[r2SCAN] Ta6O (space group C2/m): mean distance between the oxygen site and the 7 closest atoms = 2.346 angstrom